DFT results

monoclinic Co₅IrCu₂Al₆ intermetallic (space group Pm)
functional: PBEsol
mean nearest-neighbour (NN) distance of cobalt for a coordination number of 12: 2.575 Å
mean nearest-neighbour (NN) distance of iridium for a coordination number of 12: 2.611 Å

CoRuCu10 (space group Cm)
functional: r²SCAN
mean nearest-neighbour (NN) distance of cobalt for a coordination number of 12: 2.553 Å
mean nearest-neighbour (NN) distance of ruthenium for a coordination number of 12: 2.567 Å

orthorhombic Mo₂Co₃RhCu₂ intermetallic (space group C222)
functional: r²SCAN
mean nearest-neighbour (NN) distance of cobalt for a coordination number of 12: 2.580 Å

monoclinic Rh₂Co₅RuNi₄ intermetallic (space group Cm)
functional: r²SCAN
mean nearest-neighbour (NN) distance of cobalt for a coordination number of 12: 2.536 Å
mean nearest-neighbour (NN) distance of ruthenium for a coordination number of 12: 2.571 Å

orthorhombic Ni₂Co₅Ru₃ intermetallic (space group Amm2)
functional: PBEsol
mean nearest-neighbour (NN) distance of cobalt for a coordination number of 12: 2.510 Å

MnPdCo5Ni (space group Amm2)
functional: r²SCAN
mean nearest-neighbour (NN) distance of cobalt for a coordination number of 12: 2.551 Å

monoclinic Rh₃Co₅ intermetallic (space group P2/m)
functional: r²SCAN
mean nearest-neighbour (NN) distance of cobalt for a coordination number of 12: 2.589 Å

monoclinic Mn₂CoIrNi₅ intermetallic (space group Cm)
functional: r²SCAN
mean nearest-neighbour (NN) distance of cobalt for a coordination number of 12: 2.555 Å
mean nearest-neighbour (NN) distance of iridium for a coordination number of 12: 2.593 Å

monoclinic Y₂AlCoIr₂ intermetallic (space group C2/m)
functional: r²SCAN
mean nearest-neighbour (NN) distance of cobalt for a coordination number of 12: 2.865 Å
mean nearest-neighbour (NN) distance of iridium for a coordination number of 12: 2.866 Å

monoclinic RuRhCo₃ intermetallic (space group Cm)
functional: r²SCAN
mean nearest-neighbour (NN) distance of cobalt for a coordination number of 12: 2.594 Å

orthorhombic CoCuAl₁₂ intermetallic (space group Cmmm)
functional: r²SCAN
mean nearest-neighbour (NN) distance of cobalt for a coordination number of 12: 2.603 Å

RuCo2Rh6 (space group Immm)
functional: PBEsol
mean nearest-neighbour (NN) distance of cobalt for a coordination number of 12: 2.621 Å